Simulation summary

[r²SCAN+rVV10] low-cristobalite SiO2(101) (single-silanol coverage: 4.9 nm⁻²), band of the bend of OH bonded to Si (mixed with the Si-O stretch of OH bonded to Si; motion of the slab's own bonds; the lower in wavenumber of 2 such; one mode per cell) at the reacting site after the step O-Ru(C5H5)* + H2O → O-Ru(OH)* + CpH (earlier: RuCp2 binds at O-H and loses Cp as CpH), 1.6 nm² supercell (remark: not checked against measurements; the product may have lower forms): infrared intensity per cell for polarization perpendicular to the surface = 84 km/mol